Computed values

When orthorhombic VNiGe (Pnma, No. 62) is calculated with GGA-PBEsol, the density of states within about 0.4 eV of the Fermi level is 0.890 states/eV per atom.

We ran vdW-DF2 on a (010)-oriented orthorhombic Sr2IrGe surface (Amm2, No. 38) (11.8 Å thick) and found that its density of states within about 0.2 eV of the Fermi level is 0.714 states/eV per atom.

We ran HSE on a neutral Te vacancy defect (v_Te) (site 2 of 3) in monoclinic ordered W0.5Mo0.5S1.25Te0.75 (Pm, No. 6) (vs. pure elements, 24 atoms/cell) (remark: doubtful: it includes the strain energy of another functional's geometry) and found that its formation energy is 2.62 eV.

We ran PET-OMAD-S (machine-learned potential) on a (110)-oriented tetragonal Hf2Nb2Zn surface (I4/mmm, No. 139) (9.4 Å thick) and found that its surface energy is 1.81 J/m².